Computed values

Compound, Space group, Case, Method, Average nearest-neighbor distance [angstrom], Geometric slab thickness excluding atomic radii [angstrom], Minimum atomic pair distance r_min [angstrom]
CoPt4Pd(110) slab, P4/mmm, 5.8-Å-thick slab, DFT-r2SCAN, 2.652, 4.022, 2.549